HSE predicts that orthorhombic Ca$_2$AgAuCu$_2$Si$_4$ [C222, #21] has a longitudinal speed of sound in a polycrystal of 5.146 km/s, a transverse speed of sound in a polycrystal of 2.857 km/s and an elastic Debye temperature of 363.3 K.

r²SCAN predicts that orthorhombic Cs$_3$TaS$_2$Se$_2$ [Fmm2, #42] has a volume of 39.5 Å³ per atom.

B1WC gives monoclinic Cd$_3$PI$_3$ [Pm, #6] a theoretical smallest direct gap of 2.293 eV.

r²SCAN predicts that V4In2CO [P-3m1] has an energy of formation of -0.66 eV per atom.